{"formula": "ScLuS2Br2", "case": "ultrathin sheet", "xc": "HISS", "E_vac − E_VBM [eV]": 7.89}
{"formula": "sanguite (CuKCl3)", "case": "(010) slab, thickness t = 13.7 Å", "xc": "PBEsol", "remark": "not the ground state; doubtful", "magnetization M [μB per atom]": 0.20}
{"formula": "(001) foordite Nb2SnO6 surface", "case": "thickness t = 11.1 Å", "xc": "rev-vdW-DF2", "remark": "doubtful: it includes the strain energy of another functional's geometry", "surface energy γ [J/m²]": 0.82}
{"formula": "monoclinic NbTaY2N4O2", "sg": "Pm", "xc": "PBEsol+DMFT", "calculated bandgap [eV]": 2.99}
{"formula": "ZnS", "sg": "P3m1", "case": "V substituting for Zn (site 3 of 8), 1 in 24", "xc": "HSE06", "calculated max. energy gap near EF [eV]": 1.786, "calculated occupied-unoccupied gap [eV]": 0.000, "net spin magnetic moment per cell [μB]": 3, "largest atomic spin magnetic moment [μB]": 2.529, "experiment": "undoped ZnS (phase not stated): band gap 3.68 eV (bulk, approximate value)"}
{"formula": "(100) tetragonal InP surface", "sg": "P4_2/mnm", "case": "thickness t = 10.8 Å", "xc": "OFR2", "E_vac − E_VBM [eV]": 5.21, "experiment": "InP (F-43m): ionisation energy 5.65 eV ((100) face, cleaned and annealed surface, UV photoemission)"}
{"formula": "monoclinic AgHS", "sg": "C2/m", "case": "point defect F_S, 1 out of 16", "xc": "optB88-vdW", "remark": "doubtful: it includes the strain energy of another functional's geometry", "substitution energy E_sub [eV]": -0.42}
{"formula": "trigonal Ga3RuY3Ge2", "sg": "P31m", "case": "neutral point defect V_Y, supercell size: 27 atoms", "xc": "optB88-vdW", "density of states N(E) averaged over approximately EF ± 0.4 eV [states/eV per atom]": 0.435}
{"formula": "monoclinic SrTeO3", "sg": "P2_1/c", "case": "point defect Bi_Te, 1 out of 8", "xc": "r2SCAN", "net spin magnetic moment per cell [μB]": 1, "largest atomic spin magnetic moment [μB]": 0.275}
{"formula": "rhombohedral Al5NiCo2", "sg": "R-3m", "xc": "LDA", "density of states N(E) averaged over approximately EF ± 0.4 eV [states/eV per atom]": 0.880, "spin polarisation near the Fermi level [%]": -44.15, "largest atomic spin magnetic moment [μB]": 1.202}
{"formula": "monoclinic CoMnP6", "sg": "C2/m", "case": "neutral point defect V_P (site 2 of 4), supercell size: 32 atoms", "xc": "PBEsol", "density of states N(E) averaged over approximately EF ± 0.4 eV [states/eV per atom]": 0.454, "spin polarisation near the Fermi level [%]": -50.21, "net spin magnetic moment per cell [μB]": 4.676, "largest atomic spin magnetic moment [μB]": 1.327}
{"formula": "orthorhombic Ta4SeS", "sg": "Imma", "xc": "mBEEF", "density of states N(E) averaged over approximately EF ± 0.4 eV [states/eV per atom]": 0.533}
{"formula": "(001) orthorhombic Mg2GeO4 surface", "sg": "Fddd", "case": "thickness t = 5.4 Å", "xc": "HSE06", "calculated bandgap [eV]": 4.51, "experiment": "Mg2GeO4 (spinel, Fd-3m): optical gap 5.1 eV (film, spectroscopic ellipsometry)"}
{"formula": "Sr2HfSnO6", "sg": "P21/c", "case": "neutral O vacancy (site 2 of 3), 40-atom cell", "xc": "optPBE-vdW", "calculated max. energy gap near EF [eV]": 2.877, "calculated occupied-unoccupied gap [eV]": 2.877}
{"formula": "tetragonal Al2AuZr2", "sg": "P4/mbm", "xc": "PBEsol", "incompressibility [GPa]": 127}
{"formula": "CrTiHfN3", "sg": "P3m1", "xc": "PBEsol", "remark": "not the ground state", "cell length a [angstrom]": 3.065, "cell length c [angstrom]": 7.152, "ρ_calc [g cm⁻³]": 9.143, "average nearest-neighbor distance [angstrom]": 2.108, "minimum interatomic distance [angstrom]": 2.046}
{"formula": "tetragonal Fe4Y3B4C3", "sg": "I4/mmm", "xc": "PBEsol", "second-order elastic constant C13 [GPa]": 95.27, "second-order elastic constant C33 [GPa]": 333.7, "second-order elastic constant C44 [GPa]": 73.51, "largest atomic spin magnetic moment [μB]": 1.680, "Poisson's ratio (Hill)": 0.286}
{"formula": "rhombohedral In2YKCl6", "sg": "R3", "case": "neutral point defect V_Cl (site 2 of 2), 30-atom supercell, referenced to the pure elements", "xc": "r2SCAN", "defect formation enthalpy ΔHf [eV]": 3.88}
{"formula": "LaCuS2", "sg": "P21/c", "case": "As substituting for S (3-fold site), 1 in 16", "xc": "r2SCAN50", "calculated occupied-unoccupied gap [eV]": 3.260, "net spin magnetic moment per cell [μB]": 1, "largest atomic spin magnetic moment [μB]": 0.372}
{"formula": "trigonal SnIr", "sg": "P-3m1", "case": "point defect Sb_Sn, 1 out of 18", "xc": "PBEsol", "substitution energy E_sub [eV]": -0.13}
{"formula": "(010) orthorhombic SnBaS3 surface", "sg": "Pnma", "case": "thickness t = 3.9 Å", "xc": "r2SCAN", "CBM depth below vacuum [eV]": 3.57}
{"formula": "thortveitite (Sc2Si2O7)", "case": "point defect In_Si, 1 out of 8", "xc": "HSE06", "remark": "doubtful: it includes the strain energy of another functional's geometry", "substitution energy E_sub [eV]": 8.00}
{"formula": "tetragonal AlGaNP", "sg": "P-4m2", "case": "point defect Sn_Al, 1 out of 8", "xc": "r2SCAN+rVV10+SOC", "substitution energy E_sub [eV]": 2.40}
{"formula": "tetragonal Al2Co4NbTi", "sg": "P-4m2", "case": "neutral point defect Al_Ti, supercell size: 32 atoms", "xc": "HSE06", "density of states N(E) averaged over approximately EF ± 0.4 eV [states/eV per atom]": 0.530}
{"formula": "trigonal Ga2Pt2Rh", "sg": "P-3m1", "case": "neutral point defect Rh_Ga, supercell size: 45 atoms", "xc": "HSE06", "density of states N(E) averaged over approximately EF ± 0.4 eV [states/eV per atom]": 0.248}
{"formula": "tetragonal RhIrLaAs2", "sg": "P4/nmm", "xc": "MACE-MPA-0 (machine-learned potential)", "cell volume per atom [Å³/atom]": 19.1}
{"formula": "tetragonal Zn2Ag2Ba", "sg": "I4/mmm", "xc": "HSE06", "remark": "doubtful: it includes the strain energy of another functional's geometry", "ΔEf [eV/atom]": -0.18}
{"formula": "orthorhombic Pt3Pd3Cr2", "sg": "Fmmm", "xc": "r2SCAN", "remark": "doubtful: a label or description may not fit the structure that was computed", "M_orb for the most magnetic atomic species [μB]": 0.080}
{"formula": "MgLaCu", "sg": "P-62m", "case": "neutral Cu vacancy (9-fold site), 27-atom cell", "xc": "r2SCAN", "mean radial displacement of the defect's first coordination shell (positive outward) [angstrom]": 0.047, "maximum atomic displacement in the host lattice [angstrom]": 0.086}
{"formula": "tetragonal Pt2NbMg", "sg": "P4/mmm", "xc": "vdW-DF-cx", "density of states N(E) averaged over approximately EF ± 0.4 eV [states/eV per atom]": 0.429}
{"formula": "monoclinic AlCuSSe", "sg": "Cc", "case": "point defect P_S, 1 out of 10", "xc": "optB86b-vdW", "calculated max. energy gap near EF [eV]": 1.415, "calculated occupied-unoccupied gap [eV]": 0.000}
{"formula": "monoclinic RhSbSe4", "sg": "C2/m", "xc": "PBEsol+DMFT", "largest paramagnetic-state d-shell local moment at long times [μB]": 0.000, "maximum equal-time d-shell moment [μB]": 1.201}